- cubic Sc2O3, lithium interstitial migration, path: the lowest for long-range travel, charge +1: r²SCAN (remark: a rival form or path lies close; not checked against measurements) lowest principal value of the saddle's elastic dipole less the ground state's orientation average (positive if it expands the crystal) -4.4 eV, middle principal value of the saddle's elastic dipole less the ground state's orientation average (positive if it expands the crystal) 1.6 eV, highest principal value of the saddle's elastic dipole less the ground state's orientation average (positive if it expands the crystal) 3.2 eV
- anatase TiO2, carbon interstitial migration, path: the lowest for long-range travel, charge +4: HSE (remark: not checked against measurements) lowest principal value of the saddle's elastic dipole less the ground state's orientation average (positive if it expands the crystal) 0.5 eV, middle principal value of the saddle's elastic dipole less the ground state's orientation average (positive if it expands the crystal) 2.9 eV, highest principal value of the saddle's elastic dipole less the ground state's orientation average (positive if it expands the crystal) 4.5 eV
- hafnon (HfSiO4), hydrogen interstitial migration, path: the lowest for long-range travel, charge -1: HSE (remark: not checked against measurements) lowest principal value of the saddle's elastic dipole less the ground state's orientation average (positive if it expands the crystal) -6.4 eV, middle principal value of the saddle's elastic dipole less the ground state's orientation average (positive if it expands the crystal) -1.6 eV, highest principal value of the saddle's elastic dipole less the ground state's orientation average (positive if it expands the crystal) 4.1 eV
- rock-salt TiN (Fm-3m), Pt migration by the vacancy mechanism, path: the lowest for long-range travel, on Ti's site, paired with a vacancy of Ti: GGA-PBEsol (remark: not checked against measurements) lowest principal value of the saddle's elastic dipole less the ground state's orientation average (positive if it expands the crystal) 2.7 eV, middle principal value of the saddle's elastic dipole less the ground state's orientation average (positive if it expands the crystal) 3.5 eV, highest principal value of the saddle's elastic dipole less the ground state's orientation average (positive if it expands the crystal) 27.5 eV
- wurtzite GaN (P63mc), Ge migration by the interstitial mechanism, path: the lowest for long-range travel within one plane, charge +2: GGA-PBEsol (remark: a rival form or path lies close; not checked against measurements) lowest principal value of the saddle's elastic dipole less the ground state's orientation average (positive if it expands the crystal) -13.5 eV, middle principal value of the saddle's elastic dipole less the ground state's orientation average (positive if it expands the crystal) 1.2 eV, highest principal value of the saddle's elastic dipole less the ground state's orientation average (positive if it expands the crystal) 13.8 eV
- ferroelectric orthorhombic HfO2, indium interstitial migration, path: the lowest for long-range travel along one line, charge +1: HSE (remark: a rival form or path lies close; not checked against measurements) lowest principal value of the saddle's elastic dipole less the ground state's orientation average (positive if it expands the crystal) -3.1 eV, middle principal value of the saddle's elastic dipole less the ground state's orientation average (positive if it expands the crystal) 2.4 eV, highest principal value of the saddle's elastic dipole less the ground state's orientation average (positive if it expands the crystal) 20.2 eV
- beta-Ga2O3, diffusion of the Ti_Ga-V_Ga complex, path: the lowest for long-range travel along one line, charge -2: r²SCAN (remark: not checked against measurements) lowest principal value of the saddle's elastic dipole less the ground state's orientation average (positive if it expands the crystal) -4.7 eV, middle principal value of the saddle's elastic dipole less the ground state's orientation average (positive if it expands the crystal) 9.8 eV, highest principal value of the saddle's elastic dipole less the ground state's orientation average (positive if it expands the crystal) 12.8 eV
- Nb, diffusion of the Cu_Nb-V_Nb complex, path: the lowest for long-range travel: RPBE (remark: an unconfirmed saddle; the same calculation in PBEsol missed its lab check) lowest principal value of the saddle's elastic dipole less the ground state's orientation average (positive if it expands the crystal) -1.1 eV, middle principal value of the saddle's elastic dipole less the ground state's orientation average (positive if it expands the crystal) 4.0 eV, highest principal value of the saddle's elastic dipole less the ground state's orientation average (positive if it expands the crystal) 4.0 eV
- ZnO, diffusion of the Ni_Zn-V_Zn complex, path: the lowest for long-range travel within one plane, charge -2: GGA-PBEsol (remark: a rival form or path lies close; the supercell may bias an open shell's anisotropy; not checked against measurements) lowest principal value of the saddle's elastic dipole less the ground state's orientation average (positive if it expands the crystal) -9.4 eV, middle principal value of the saddle's elastic dipole less the ground state's orientation average (positive if it expands the crystal) -4.0 eV, highest principal value of the saddle's elastic dipole less the ground state's orientation average (positive if it expands the crystal) -2.3 eV
- beta-SiC, platinum interstitial migration, path: the lowest for long-range travel, charge 0: HSE (remark: not checked against measurements) lowest principal value of the saddle's elastic dipole less the ground state's orientation average (positive if it expands the crystal) -13.9 eV, middle principal value of the saddle's elastic dipole less the ground state's orientation average (positive if it expands the crystal) -5.6 eV, highest principal value of the saddle's elastic dipole less the ground state's orientation average (positive if it expands the crystal) 24.1 eV
- Si, diffusion of the Sn_Si-V_Si complex, path: the lowest for long-range travel, charge -1: GGA-PBEsol (remark: the same calculation in r2SCAN missed its lab check) lowest principal value of the saddle's elastic dipole less the ground state's orientation average (positive if it expands the crystal) -13.2 eV, middle principal value of the saddle's elastic dipole less the ground state's orientation average (positive if it expands the crystal) -0.3 eV, highest principal value of the saddle's elastic dipole less the ground state's orientation average (positive if it expands the crystal) 5.4 eV
- CuAu-I ordered InGaAs2 (P-4m2), Ag migration by the interstitial mechanism, an ordered alloy, path: the lowest for long-range travel, charge +1: r²SCAN (remark: a rival form or path lies close; not checked against measurements) lowest principal value of the saddle's elastic dipole less the ground state's orientation average (positive if it expands the crystal) -0.8 eV, middle principal value of the saddle's elastic dipole less the ground state's orientation average (positive if it expands the crystal) 1.5 eV, highest principal value of the saddle's elastic dipole less the ground state's orientation average (positive if it expands the crystal) 3.0 eV